Computed values

According to r2SCAN+rVV10, Ag$_2$CrO$_2$ [P$\bar{3}$m1] has a calculated bandgap energy of 0.00 eV.

At the HSE06 level, TlCdSbTe3 [Cc] shows a calculated bandgap energy of 1.11 eV.

At the an optimally tuned hybrid with spin-orbit coupling level, CsLu$_2$F$_7$ [Cmmm] shows a calculated bandgap energy of 11.80 eV.

According to r2SCAN, RbRuBrF$_5$ [P2$_1$/m] has a calculated bandgap energy of 1.54 eV.